Compound  Symmetry  Method  Remark  Result  observed
Tl3Fe2Br2Cl7  C2/m  r²SCAN+U+rVV10  -  mean atomic volume 25.4 A^3/atom  -
NaMnWCl₆  R3  r²SCAN+U  -  total magnetic moment per atom 0.22 μB/atom  -
KPbBi  Imm2  DFT (r2SCAN)  -  total magnetic moment per atom 0.00 μB/atom  -
SrPd₂Cd₂  I4/mmm  DFT (r2SCAN)  -  ΔE_f -0.44 eV atom⁻¹  -
NdVO4  I41/amd  r²SCANh  -  density 4.97 g cm⁻³  -
Pd₃ScO₄  Pm-3n  DFT (r2SCAN)  -  ΔE_f -1.26 eV atom⁻¹  -
SrCa₃Pb₂  Pn-3m  DFT (r2SCAN)  -  ΔE_f -0.68 eV atom⁻¹  -
gersdorffite-P213 (NiAsS)  -  DFT-PBE  -  density 5.93 g cm⁻³; energy relative to competing phases -34 meV/atom; cohesive energy E_c 3.93 eV atom⁻¹; DOS(E_F) 0.56 per eV per atom  density 5.964 g/cm³ (gersdorffite, 299 K, X-ray diffraction)
Rb2OsSbO6  Fm-3m  DFT (r2SCAN)  -  calculated bandgap energy 0.00 eV  -
Ru2P2SeS  P21  DFT (r2SCAN)  -  mean atomic volume 15.9 A^3/atom  -
Lu₃Fe₂Si₃  Cmcm  DFT (r2SCAN)  -  density 8.59 g cm⁻³; energy relative to competing phases 3 meV/atom; cohesive energy E_c 5.19 eV atom⁻¹; DOS(E_F) 0.33 per eV per atom  -
Rb₃FeF₆  Fm-3m  r²SCAN+U  the magnetic order is undecided  largest atomic magnetic moment 4.09 Bohr magnetons; spontaneous magnetization 0.31 T; energetic preference for ferromagnetism over the lowest-lying alternative ordering 0.0 meV per magnetic atom  -
Ni2MnNbO6  P1  DFT (r2SCAN)  -  mean atomic volume 10.4 A^3/atom  -
Sc₅PtP  P3m1  DFT (r2SCAN)  -  total magnetic moment per atom 0.14 μB/atom  -
Lu₂MgTiO₆  P2₁/c  DFT (r2SCAN)  -  density 8.07 g cm⁻³; energy relative to competing phases 55 meV/atom; cohesive energy E_c 6.71 eV atom⁻¹  -
Cu3MoO6  P-1  DFT (r2SCAN)  the magnetic order is undecided  total magnetic moment per atom 0.10 μB/atom  -